Computed values

With DFT-PBEsol, we obtain for the silver niobium oxide AgNbO3 [R3c, rhombohedral] a formation energy from the elements of -1.93 eV per atom. With DFT (LDA), we obtain for the cadmium mercury zinc sulfide Cd2HgZnS4 [Cm, monoclinic] (remark: doubtful: it includes the strain energy of another functional's geometry) a formation energy from the elements of -0.59 eV per atom. With WC, we obtain for LiScSe2 [Imma] (remark: doubtful: it includes the strain energy of another functional's geometry) a formation energy from the elements of -1.60 eV per atom. With DFT (LDA), we obtain for AlB2N3 [C2/m, monoclinic] (remark: doubtful: it includes the strain energy of another functional's geometry) a formation energy from the elements of -1.18 eV per atom. With DFT-PBE, we obtain for Hf2CSi [Pmmn, orthorhombic] a formation energy from the elements of -0.65 eV per atom. With MACE-MPA-0 (machine-learned potential), we obtain for Y2Si3O9 [P63/mcm, hexagonal] a formation energy from the elements of -3.26 eV per atom. With DFT-PBEsol, we obtain for a two-dimensional structure of ordered W0.5Mo0.5Te2 a formation energy from the elements of -0.18 eV per atom. Calculations on SiC [P-6m2, hexagonal] with DFT-PBE yield a formation energy from the elements of 1.07 eV per atom. In the lab, SiC (3C, F-43m) shows a formation enthalpy of -62.7 kJ/mol (298 K).